chalcopyrite CuGaSe2 (I-42d), Fe substituting for Ga, 1 in 8; r2SCAN+rVV10; calculated widest gap near the Fermi level: 0.210 eV; calculated gap between filled and empty levels: 0.210 eV [experiment: undoped CuGaSe2 (I-42d): band gap = 1.6 eV]
TiRhCuSn (F4̄3m); HSE06; calculated widest gap near the Fermi level: 0.280 eV; calculated gap between filled and empty levels: 0.280 eV
BaHfSe3 (Cmcm); HSE06; calculated widest gap near the Fermi level: 0.988 eV; calculated gap between filled and empty levels: 0.988 eV
thortveitite (Sc₂Si₂O₇) (C2/m), copper substitutional on silicon (Cu_Si), 25% Cu-doped; LDA (remark: doubtful: the moment doesn't fit the electron count, so bands are partly filled on this k-mesh); calculated widest gap near the Fermi level: 3.091 eV; calculated gap between filled and empty levels: 0.000 eV
wurtzite InN, iron substitutional on indium (Fe_In), 1 out of 18; HSE06; calculated widest gap near the Fermi level: 0.722 eV; calculated gap between filled and empty levels: 0.722 eV; net spin moment of the cell: 5 μB; largest spin moment on one atom: 4.031 μB [experiment: undoped InN (P63mc): band gap = 0.7 eV (300 K, direct)]
In₇GaSe₄S₄ (P3m1), iodine substitutional on sulfur (I_S) (site 2 of 4), 1 out of 12; r2SCAN+D3(BJ); calculated widest gap near the Fermi level: 0.931 eV; calculated gap between filled and empty levels: 0.000 eV
Al₃B₃N₅P (Cm); GW (G0W0 from HSE06) (remark: doubtful: a reported test of magnetic order or of stability may not show what is said of it); calculated widest gap near the Fermi level: 3.321 eV; calculated gap between filled and empty levels: 3.321 eV
Rb₂H₂SeO₂Cl₄ (Cmc2₁), neutral hydrogen vacancy (V_H) (site 1 of 2), cell size N_atoms = 44; HSE06; calculated widest gap near the Fermi level: 2.995 eV; calculated gap between filled and empty levels: 2.995 eV; net spin moment of the cell: 1 μB; largest spin moment on one atom: 0.343 μB